Calculated properties

Task: estimate the DFT-r2SCAN result for NaLa(O2)2 [Pc].
Answer: formation energy -1.96 eV/atom

Task: estimate the DFT-r2SCAN result for Hf7B10N2 [P-6m2].
Answer: formation energy -1.22 eV/atom

Q: What does DFT-r2SCAN give for scandium hafnium oxide (Sc4Hf3O12) [R3]?
A: The formation energy is -3.82 eV/atom.

Task: estimate the DFT-r2SCAN result for the Ti-Cu-Au compound Ti2CuAu2 [I4/mmm].
Answer: formation energy -0.34 eV/atom

Q: What does DFT-HSE06 give for HgO [P3121]?
A: The formation energy is -0.28 eV/atom.
Experimentally, it has a formation enthalpy of -90.33 kJ/mol, or -0.4681 eV/atom (red, hexagonal, 298 K).

Task: estimate the DFT-r2SCAN result for actinium tantalum oxide (Ac6TaO12) [R-3].
Answer: formation energy -3.46 eV/atom

Q: What does r2SCAN+rVV10 give for V2Se9 [C2/c]?
A: The formation energy is -0.47 eV/atom.

Task: estimate the DFT-r2SCAN result for Ge5Si [Cmc2_1].
Answer: formation energy 0.02 eV/atom

Q: What does DFT-r2SCAN give for zirconium silicide (ZrSi) [Cmmm]?
A: The formation energy is -0.93 eV/atom.
Measurements on ZrSi (FeB type, Pnma) find a formation enthalpy of -37 kcal/mol (298 K).

Task: estimate the HSE06+D3 result for copper beryllium gallium telluride (CuBe2GaTe4) [I-42m].
Answer: formation energy -0.38 eV/atom

Task: estimate the DFT-HSE06 result for ordered Cd0.5Zn0.5O [I-42d].
Answer: formation energy -1.26 eV/atom

Q: What does r2SCAN+rVV10 give for Bi3Ga5O12 [R3c]?
A: The formation energy is -1.74 eV/atom.